Calculated properties

outward hydrogen transport at the (111)-oriented molybdenum surface, 1.9 at./nm² of H, subsurface-to-surface migration between the most stable sites, starting depth up to 2.15 Å by r2SCAN+rVV10 on rescaled rev-vdW-DF2 geometries (remark: the same calculation in rev-vdW-DF2 missed its lab check; run without spin, though it may be magnetic) => overall activation energy (no ZPE) 0.39 eV
monoclinic ZrO2 [P21/c], interstitial C, net spin 0 μB at charge +4 and 1 μB at charge +3, in a metastable form at charge +3 by HSE06 (remark: one charge is never the lowest (negative U); the host also self-traps holes; such barriers missed their lab check, and real ones can be far lower) => classical hole trapping barrier from configuration-coordinate potential energy curves, defect charge +3 before capture 0.17 eV, Marcus activation energy for hole capture by the defect in charge state +3 0.28 eV
fifth transition state in the aqueous cleavage of the Si-O bond of SiF3-OSiH3 (a cluster model of SiO2) by OH⁻, 4 further explicit waters, etchant at 1 mol/L, associative path; at this point: Si-O breaks by B3LYP-D4/C-PCM => d(Si–O) for the bond to the leaving group 2.334 angstrom, modulus of the imaginary frequency ω$_i$ 81 cm^-1
VN [P$\bar{6}$m2, hexagonal], Au substituting for N, chemical potentials bounded by the elemental phases or spontaneous vacancy formation, competing compounds not considered by optB86b-vdW on r2SCAN geometries (remark: not checked against measurements) => solution energy of Au under V-rich conditions, relative to bulk Au 8.88 eV, solution energy of Au under N-rich conditions, relative to bulk Au 11.61 eV
isolated In adatom at a close-packed step edge of Al(100) by transition-state theory on RPBE with r2SCAN+rVV10's prefactor (remark: the same calculation in r2SCAN+rVV10 missed its lab check on barriers; the prefactor is assumed, and may be tenfold off) => frequency per pathway of exchange descent at the step edge at 25 °C 0.15 s⁻¹, frequency per pathway of exchange descent at the step edge at 100 °C 63 s⁻¹, frequency per pathway of exchange descent at the step edge at 250 °C 63000 s⁻¹, frequency per pathway of exchange descent at the step edge at 400 °C 2.9e+06 s⁻¹
OH-terminated GaN(0001) with H$_2$O replacing OH on one in four of the top Ga atoms, surface O atom (bonded to 2 H and Ga; donating 2 H bonds to O; level with the adsorbate-free surface's top heavy atom; one of 2 alike) beside reacted MoF6 (turned into F6MoO (with O from the slab, on Ga)), adsorbed at a surface density of 0.95 × 10¹⁴ per cm² by r2SCAN on r2SCAN+rVV10 geometries (remark: the slab has an unscreened polarization field; the surface is metastable, as it has a lower form; other products may be lower) => Q$_{Bader}$ of O (ground state) -1.34 e, net Bader charge of the core-ionized oxygen atom, core-hole charge included -0.84 e
BaZrO$_3$ (perovskite, 8 f.u. cell, 1 La in place of Ba, 1 N in place of O), lowest-energy configuration found, zero stress, space group C2 by r2SCAN+rVV10 (remark: not checked against measurements) => mean distance between barium and its coordinating neighbours 2.920 angstrom, minimum bond length around Ba 2.696 angstrom, ECoN(Ba) 10.9, Δr$_{max}$(Ba) from the ideal site 0.04 angstrom, mean distance between lanthanum and its coordinating neighbours 2.728 angstrom, minimum bond length around La 2.399 angstrom
non-crystalline In–Ga–Zn oxide with [In]:[Ga]:[Zn] = 1:1:2, O atom (bonded to 1 In, 1 Ga and 1 Zn; 3.00 Å from the defect) at an O vacancy (charge +2; the missing O was bonded to 2 In and 1 Ga; nearest metals In at 2.3 Å, In at 2.3 Å, Ga at 3.2 Å, Ga at 3.3 Å and Ga at 3.3 Å) by LAK on r2SCAN geometries (remark: such values missed their lab check; a learned potential made the glass; includes a lasting rearrangement of the glass) => ¹⁷O C_Q 4.67 MHz
MoSi$_2$ [I4/mmm, tetragonal], complex of one Mo atom on an Si site and one Si vacancy by r2SCAN (remark: this method missed its lab check on diffusion in compounds; uses lower magnetic states in which it wasn't relaxed) => basal-plane migration energy 1.27 eV
HI on Ru(0001) in the presence of preadsorbed acac (2.5 ligands/nm²), 1.59 nm² cell, acac: acetylacetonate by rev-vdW-DF2 (remark: an adsorbed state may be short-lived; only a state on top of the layer, and a chemisorbed one may have been missed) => intra-adsorbate I–H bond length 1.69 angstrom
rearranged fluorinated wurtzite-type ZnO(10$\bar{1}$0) with surface F, after 2-for-1 replacement of oxygen by fluorine (4.5 O replaced per nm²), surface area of 1.34 nm² per cell by RPBE//r2SCAN+rVV10 (remark: a rebuilt layer, which a real surface needn't reach) => vacuum level shift relative to the unmodified surface, referenced to the electrostatic potential deep in the slab -0.05 eV
zinc-blende Si$_{0.5}$Ge$_{0.5}$, interstitial F adjacent to Sb substituting for Si, an ordered alloy, charge 0, Cs symmetry, local vibrational mode: the 2nd highest of 5 found about its light atoms, mostly of atoms other than the defect's F by RPBE at r2SCAN's lattice (remark: the defect has a further local mode, which wasn't calculated) => vibrational wavenumber in the harmonic approximation using a cell with 64 sites and a single k point 422 cm^-1
GaP, P vacancy adjacent to Te substituting for P, charge +1, spin 1/2, about C1 symmetry, nucleus: Ga with 2 P at 2.41 to 2.43 Å, 1 Ga at 2.70 Å and 1 Te at 2.89 Å, 3.46 Å from the atom with the most spin by HSE06 (remark: this charge is never the stable one; the isotropic part lacks core polarization) => isotropic hyperfine parameter a(⁶⁹Ga) 169 MHz, ⁶⁹Ga anisotropic hyperfine parameter b (A∥ = a + 2b) 18.4 MHz
crystalline Ga$_2$(C$_3$H$_7$S)$_6$, with C$_3$H$_7$S given by the SMILES CC(C)[S-], molecular crystal, s.g. P$\bar{1}$, 1 formula unit per primitive cell, hypothetical, aluminum-analogue packing, disorder resolved into an ordered model by r2SCAN+rVV10//rev-vdW-DF2 (remark: the same calculation in rev-vdW-DF2 missed its lab check on differences between like compounds; melting and decomposition are ignored) => log10 of the 25 °C saturation vapor pressure in Pa -6.6, log10 of the 125 °C saturation vapor pressure in Pa -0.2, log10 of the 175 °C saturation vapor pressure in Pa 1.9, log10 of the 225 °C saturation vapor pressure in Pa 3.6, temperature at which the vapour pressure of the solid reaches 1 Torr 454 K
amorphous-state GaF$_3$, ligand transfer F* + Si(CH3)4 → CH3* + SiF(CH3)3, which hands CH3 to a top Ga atom (originally bonded to 5 F), surface area of 1.39 nm² per cell by RPBE//r2SCAN+rVV10 (remark: r2SCAN+rVV10 missed its lab check on barriers; one site of one small amorphous model) => barrier height measured from the adsorbed state 1.31 eV, saddle-point energy relative to the separated reactants 1.57 eV, E$_{TS}$ − E$_{products}$(ads) 1.21 eV
fluorinated α-Al2O3(0001), with 10.2 F per nm², ligand transfer F* + Hhfac → hfac* + HF, which hands hfac to a top Al atom (originally bonded to 2 O and 2 F), 1.37 nm² cell by ωB97M-V//r2SCAN+rVV10 (remark: not checked against measurements; the starting site has a lower form) => E(most strongly bound state found) − E(separated reactants) -1.48 eV, ΔE$_{rxn}$ from the most strongly bound state found to the separated products 0.75 eV
initially bare NiSi(010), in the setting Pnma, whose b is the shortest axis, after adsorbing 3.5 N per nm², removal of one surface atom as Ni(g), 1.13 nm² cell by rev-vdW-DF2//r2SCAN+rVV10 (remark: not checked against measurements; a rebuilt layer, which a real surface needn't reach; an upper bound; the starting surface has a lower form) => energy of removal at the most favourable site found, using surface ligands where any are needed 6.24 eV
Sn(NMe2)4 adsorbed on bare hexagonal La2O3(0001), associative (non-dissociative) adsorption at 0.83 nm⁻² by r2SCAN+rVV10 => Q$_{Bader}$(adsorbate), net -0.09 e, E$_{vac}$(after adsorption) − E$_{vac}$(before adsorption) -0.18 eV
alpha-cristobalite SiO$_2$ (101) surface carrying 4.9 × 10¹⁴ single silanols/cm², band of the S-H stretch of SH bonded to Hf (one mode per cell) at the reacting site after the step O-HfBr3* + H2S → O-HfBr2(SH)* + HBr (earlier: HfBr4 binds at O-H and loses Br as HBr), in-plane cell area of 1.6 nm² by HSE06-D3(BJ) (remark: not checked against measurements; the product may have lower forms) => out-of-plane IR intensity per cell 0.0 km/mol
isolated Co adatom on clean β-Si$_3$N$_4$(0001) by transition-state theory on HSE06//r2SCAN+rVV10 with r2SCAN+rVV10's prefactor (remark: the same calculation in r2SCAN+rVV10 missed its lab check on barriers; the adatom is metastable, as it's lower once it enters or rearranges the surface; assumes that the spin changes freely along the path; the surface is metastable, as it has a lower form) => hopping rate per path in the easiest direction at 25 °C 1.9e-06 s⁻¹, hopping rate per path in the easiest direction at 100 °C 0.0094 s⁻¹, hopping rate per path in the easiest direction at 250 °C 150 s⁻¹, hopping rate per path in the easiest direction at 400 °C 32000 s⁻¹
4H-SiC [P6$_3$mc, hexagonal], native C interstitial adjacent to vanadium substituting for Si, 4H polytype, charge +2, Cs symmetry, local vibrational mode: the highest of 3 found about its light atoms by PBEsol at r2SCAN's lattice (remark: further local modes may be missing) => ω$_{harm}$ 1305 cm^-1
ordered Hf$_{0.5}$Zr$_{0.5}$O$_2$ [Pc, monoclinic], Ga substituting for Hf adjacent to Ga substituting for Hf, polar orthorhombic phase, Hf and Zr in alternate (001) planes, charge -1, spin 1/2, about C1 symmetry, nucleus: Ga with 4 O at 1.90 to 1.97 Å, part of the defect, 2.7 Å from the atom with the most spin by PBEsol on HSE06 geometries (remark: this charge is never the stable one; the isotropic part lacks core polarization) => isotropic hyperfine parameter a(⁶⁹Ga) -15.0 MHz, ⁶⁹Ga anisotropic hyperfine parameter b (A∥ = a + 2b) 0.41 MHz
gaseous tBu-amd, name: the neutral radical of the N,N'-di-tert-butylacetamidinato ligand by binary-encounter-Bethe (BEB) theory on G0W0 levels//ωB97X-D3(BJ) (remark: not checked against measurements) => electron energy at the ionization cross section maximum 74 eV
C [Fd-3m], O on C's site next to a vacancy of C, charge +1, spin 1/2, about Cs symmetry, nucleus: C with 3 C at 1.49 to 1.51 Å, 2.66 Å from the atom with the most spin by r2SCAN on HSE06 geometries (remark: may be spin-contaminated; in a test radical the isotropic part was over 25% off the all-electron value) => isotropic ¹³C hyperfine coupling constant -160 MHz, ¹³C anisotropic hyperfine parameter b (A∥ = a + 2b) -44.5 MHz
amorphous Ga-Zn oxide (Ga:Zn = 1:1), H atom (neighbours Ga at 1.63 Å (which has 3 O), Zn at 1.97 Å (3 O); nearest O at 2.82 and 2.82 Å) at an O vacancy holding two H (charge 0; as two H on metals; the missing O was bonded to 2 Ga and 1 Zn; nearest metals Ga at 1.8 Å, Zn at 2.0 Å, Zn at 3.0 Å, Zn at 3.1 Å and Ga at 3.2 Å) by r2SCAN (remark: such values missed their lab check, which had only other elements; a learned potential made the glass; includes a lasting rearrangement of the glass) => ²H QCC (C_Q) 0.068 MHz, asymmetry parameter η of the electric field gradient tensor 0.15
monoclinic HfO$_2$ [P2$_1$/c, monoclinic], Y substituting for Hf adjacent to F substituting for O, charge -1, spin 1/2, on the O site with 3 Hf at a mean 2.08 Å, about C1 symmetry, nucleus: Hf with 6 O at 2.07 to 2.27 Å and 1 F at 2.16 Å, with the most spin by DD-PBE0 on HSE06 geometries => local spin population from Voronoi analysis 0.280 electrons
bixbyite In2O3 [Ia-3], C on O's site next to W on In's site, charge +3, on the In site with 6 O at 2.13 to 2.23 Å, atom: W with 1 C at 1.90 Å and 5 O at 1.95 to 2.04 Å, part of the defect by PBEsol ΔSCF on r2SCAN geometries (remark: such values missed their lab check, which had only other elements; less sure, as charge may have moved towards the hole) => ΔE$_B$(W 4f) relative to W_In (q = +3) -1.15 eV
freestanding (001)-oriented monoclinic Hf$_{0.5}$Zr$_{0.5}$O$_2$ (P21/c) thin film with a thickness of 6 cation layers, Hf/Zr alternating planes, 2×1 cell, bare surfaces, 2 In_Hf and 1 V_O per 53 Å² cell, dopants in the subsurface cation layer of the face whose vacuum level was lower before doping by one-shot HSE06 on r2SCAN+rVV10 orbitals and geometries (remark: not checked against measurements; includes a lasting rearrangement of the host) => solution energy per In, taking up bixbyite In$_2$O$_3$ and giving off monoclinic HfO$_2$ 0.682 eV per In
amorphous InGaZnO$_4$ with 6.9 OH/nm², band of the C-C stretch of CH3 bonded to C (mixed with the rock of CH3 bonded to C; antisymmetric N-C stretch of CH2 bonded to C and N; the higher in wavenumber of 2 such; one mode per cell) at the reacting site before the step O-H* + O-SiH2(NEt2)* → (O)2SiH2* + HNEt2 (earlier: SiH2(NEt2)2 binds at O-H and loses NEt2 as HNEt2), in-plane cell area of 1.2 nm² by PBEsol (remark: such values missed their lab check in r2SCAN+rVV10; one small patch, and a learned potential made the glass) => harmonic vibrational wavenumber ν̃ 1053 cm^-1
an extra Rh atom in amorphous CaMgSi2O6, charge -1, Fermi level at mid-gap, mean over cells' lowest sites by r2SCAN (remark: not checked against measurements; a learned potential made the glass) => solution energy relative to bulk Rh 3.42 eV, solution energy relative to a free Rh atom -1.99 eV
amorphous In-Zn mixed oxide with a molar In-to-Zn ratio of 1:3, Zn atom (bonded to 4 O at 1.94 to 2.03 Å), quenched sample no. 7, free of defects by r2SCAN (remark: such values missed their lab check; a learned potential made the glass) => C_Q(⁶⁷Zn) -10.8 MHz, asymmetry parameter η of the electric field gradient tensor 0.36
CCHCHCHC* → CHCHC* + CHC* step on Al-terminated D0₂₃ ZrAl$_3$(110) by harmonic transition-state theory on optB88-vdW//rev-vdW-DF2 (remark: the same calculation in rev-vdW-DF2 missed its lab check on barriers) => log₁₀ of the forward rate constant k$_f$ (s⁻¹) at 200 °C 0.4, log₁₀ of the forward rate constant k$_f$ (s⁻¹) at 300 °C 2.6, log₁₀ of the forward rate constant k$_f$ (s⁻¹) at 400 °C 4.1, log10 of the reverse rate coefficient in s⁻¹ per surface site at 300 °C, for unit coverages of the reacting species 5.2